Simulation summary

1. InGaZnO₄ quenched into the amorphous state at 270 K ps⁻¹, O atom (bonded to 2 In and 2 Zn; 3.65 Å from the defect) at an O vacancy holding one H (charge +1; as H on metal; the missing O was bonded to 1 In and 3 Zn; nearest metals Zn at 1.9 Å, Zn at 1.9 Å, Zn at 2.3 Å, In at 2.4 Å and Ga at 3.6 Å): DFT (r2SCAN) (remark: not checked against measurements; a learned potential made the glass; without the cell's charged background, about 0.2 eV higher per unit of positive charge; with the core hole its sign may differ) O 1s binding energy shift in the initial-state approximation, relative to the O mean in the pristine film 0.33 eV, change in the atom's initial-state O 1s binding energy on introducing the defect 0.25 eV